[r2SCAN ΔSCF on r2SCAN+rVV10 geometries] AlN(0001) with 3/4 ML of F (1 ML = one per top-layer Al atom), surface Al atom (bonded to 3 N, and to C of the adsorbate; 1.7 Å below the adsorbate-free surface's top heavy atom; Al-N 1.90 to 1.91 Å, Al-adsorbate C 2.08 Å) beside intact adsorbed GaMe3, coverage 1.00 per nm² (remark: its lab check passed, but had no case like this; the slab has an unscreened polarization field; the slab's own field lowers the top's lines by roughly 0.55 eV against the substrate's; at best metastable, as a reacted form is lower; a bond of the surface opens): Al 2p3/2 BE shift from the substrate signal = -0.14 eV, Al 2p3/2 XPS shift due to initial-state effects, measured from the substrate's own peak = -0.18 eV